{"compound": "Rh6W7", "space_group": "R-3m, no. 166", "method": "SevenNet-0 (machine-learned potential)", "G_Hill [GPa]": 66.15, "modulus of elasticity (Hill average) [GPa]": 186.7, "C11 [GPa]": 483.6, "C12 [GPa]": 312.0, "C13 [GPa]": 244.0, "C33 [GPa]": 594.0}